Task: estimate the DFT-r2SCAN result for orthorhombic chromium(III) phosphide (CrP) (Cmcm, orthorhombic).
Answer: density of states within about 0.2 eV of the Fermi level 0.845 states/eV per atom and mean Fermi velocity 2.666 10⁵ m/s

Q: What does r2SCAN+rVV10 give for hexagonal Sn2Ag3Pd3 (P-6m2, hexagonal)?
A: The density of states within about 0.2 eV of the Fermi level is 0.397 states/eV per atom.

Q: What does DFT-r2SCAN give for monoclinic Au2Ag (C2/m, monoclinic)?
A: The density of states within about 0.2 eV of the Fermi level is 0.258 states/eV per atom.

Task: estimate the DFT-HSE06 result for tetragonal Ga3AgCa (I-4m2, tetragonal) (lattice fixed to that of CaMgGa3).
Answer: density of states within about 0.2 eV of the Fermi level 0.319 states/eV per atom

Task: estimate the DFT (LDA) result for tetragonal Cu4RhPtMg2 (I4/mmm, tetragonal).
Answer: density of states within about 0.2 eV of the Fermi level 0.293 states/eV per atom

Q: What does DFT-PBEsol give for TaPd2 (Immm)?
A: The density of states within about 0.2 eV of the Fermi level is 0.585 states/eV per atom, the mean Fermi velocity is 5.261 10⁵ m/s, the Drude plasma energy (mean over directions) is 5.598 eV and the resistivity times mean free path, ρλ (mean over directions) is 9.161 10⁻¹⁶ Ω m².

Q: What does rev-vdW-DF2 give for L10 PdPt?
A: The density of states within about 0.2 eV of the Fermi level is 1.871 states/eV per atom, the mean Fermi velocity is 3.317 10⁵ m/s and the energy relative to the CuPt type structure is 7.70 meV/atom.

Q: What does DFT-HSE06 give for tetragonal AlV3 (P4/mmm, tetragonal) (-2.4% (100) biaxial strain)?
A: The density of states within about 0.2 eV of the Fermi level is 0.594 states/eV per atom, the mean Fermi velocity is 3.157 10⁵ m/s, the energy relative to the unstrained cell is 15.73 meV/atom and the mean in-plane stress, positive in tension is -7.599 GPa.

Q: What does DFT-r2SCAN give for Hf2Pt3 (I4/mmm)?
A: The density of states within about 0.2 eV of the Fermi level is 0.402 states/eV per atom.

Task: estimate the DFT-PBEsol result for tetragonal W3Si4 (I4/mmm, tetragonal).
Answer: density of states within about 0.2 eV of the Fermi level 0.168 states/eV per atom, shear modulus (Hill average) 189.2 GPa, Young's modulus (Hill average) 451.5 GPa, elastic constant C11 411.2 GPa, elastic constant C12 163.8 GPa and elastic constant C13 140.7 GPa

Q: What does BLYP give for tetragonal Pt6MoTi (P4/mmm, tetragonal)?
A: The density of states within about 0.2 eV of the Fermi level is 0.899 states/eV per atom, the spin polarisation near the Fermi level is 48.00 % and the largest spin moment on one atom is 1.172 μB.

Q: What does DFT-HSE06 give for trigonal AlW2MoN4 (P3m1, trigonal)?
A: The density of states within about 0.2 eV of the Fermi level is 0.413 states/eV per atom.